| formula | space group | case | functional | remark | calculated smallest direct gap [eV] | observed |
|---|---|---|---|---|---|---|
| BiSbTe3 | - | sheet | PBE | doubtful | 1.129 | - |
| thortveitite-type In2Ge2O7 | C2/m | - | HSE06@PBE | - | 3.490 | band gap = 4.43 eV |
| fluorite-type mercuric fluoride | - | - | GW (G₀W₀@PBE) | - | 2.680 | - |
| Al2Ga3InN6 | Cm | - | GLLB-SC | - | 2.864 | - |